We ran HSE06 on the Sc$_{5}$Zn$_{4}$Al(101) surface in P4/mmm, No. 123 (6.5 Å thick film) and found that its work function φ is 3.55 eV.
We ran r2SCAN on Pt$_{3}$AgAu in Cm, No. 8 and found that its average DOS within approximately ±0.4 eV of the Fermi level is 0.820 states/eV per atom.
We ran HSE06 on LaSc$_{2}$Ga$_{4}$ in Immm, No. 71 and found that its average DOS within approximately ±0.2 eV of the Fermi level is 0.415 states/eV per atom.
We ran WC on the (001) surface of NbVB in I4/mmm (19.5 Å film) and found that its average DOS within approximately ±0.2 eV of the Fermi level is 0.707 states/eV per atom.